First-principles data

compound; case; theory; remark; result
amorphous InGaZnO4 of low density (4.75 g/cm³); O vacancy holding two H (charge +2); r2SCAN meta-GGA; "not checked against measurements; a learned potential made the glass; with the core hole its sign may differ; some sites include a lasting rearrangement of the glass"; 1σ of ΔEB(O 1s, initial state) over 8 sites, each averaged over O within 4 Å of the defect except hydroxyl O, referenced to those atoms without the defect 0.05 eV
amorphous In-Ga-Zn oxide (In:Ga:Zn = 3:1:2); "O vacancy holding one H (charge -1; with two electrons trapped on metals)"; r2SCAN meta-GGA; "not checked against measurements; a learned potential made the glass; with the core hole its sign may differ; most sites may ionize in a larger cell; some sites aren't minima in HSE06; some sites include a lasting rearrangement of the glass; most sites are probably less stable than at charge +1"; 1σ spread of the initial-state O 1s core-level shift over 22 defect sites, each averaged over all O within 4 Å of the defect, referenced to the same atoms without the defect 0.08 eV